compound; symmetry; case; method; result; lab value
Sc3Au4Ga7; C2/m; -; DFT-PBEsol; magnetic moment 0.00 μB/atom; -
MnPd2; Pnma; (001) surface; DFT-r2SCAN; work function 4.21 eV; -
calcite-type indium borate; No. 167; -; r²SCAN+rVV10; theoretical Kane energy of the transition across the least direct gap 2.42 eV; -
Sr2FeAlO6; No. 123; -; r²SCAN+U; magnetic moment 0.41 μB/atom; -
SnSe2 (tin diselenide); No. 14; -; DFT-HSE06; theoretical band gap 2.33 eV; SnSe2 (P-3m1): band gap = 1.02 eV
Ti2ZnN; No. 63; -; DFT-r2SCAN; "density 5.78 g/cm³; energy above competing phases -8 meV/atom; cohesive energy 5.08 eV/atom; states at Fermi level 0.52 per eV per atom"; -
La4Si3; No. 220; -; DFT-HSE06; "density 5.23 g/cm³; energy above competing phases -5 meV/atom"; -
SrCaP2; No. 189; -; DFT-r2SCAN; "density 3.00 g/cm³; energy above competing phases -4 meV/atom; cohesive energy 3.93 eV/atom"; -